Calculated properties

formula & space group & theory & net magnetic moment [μB/atom] \\
\hline
Be2Si2C3 & I-4m2, tetragonal & r2SCAN & 0.00 \\
ordered Ti3Sn2W1.5Mo0.5O16 & P1, triclinic & r2SCAN+rVV10 & 0.00 \\
In2AlAs3 & I-4m2, tetragonal & r2SCAN+rVV10 & 0.00 \\
NaAlGe & P4/nmm, tetragonal & r2SCAN & 0.00 \\
Hf11Sn2N10 & P6_3/mmc, hexagonal & r2SCAN & 0.00 \\
Pb3InTe4 & Pm-3m & r2SCAN & 0.00 \\
Li3Sr4Mg3Ga4Al6N15 & P1, triclinic & r2SCAN & 0.00 \\
SrCaSb & I4/mmm, tetragonal & r2SCAN+rVV10 & 0.00 \\
Y2MgSiO6 & P2_1/c, monoclinic & r2SCAN & 0.00 \\
KY3Hf4Sb2Te2O24 & P-3, trigonal & r2SCAN & 0.00 \\
Ba2SrTi2O7 & I4/mmm, tetragonal & r2SCAN & 0.00 \\
niobium(III) oxide & P-1, triclinic & r2SCAN & 0.00 \\
NaMg2GaTe4 & Pc, monoclinic & r2SCAN+rVV10 & 0.00 \\
ferric molybdate & R-3, rhombohedral & r2SCAN+U & 0.00 \\
thallium magnesium fluoride & P6_3/mmc, hexagonal & r2SCAN+rVV10 & 0.00 \\
zinc metavanadate & P-1, triclinic & r2SCAN & 0.00 \\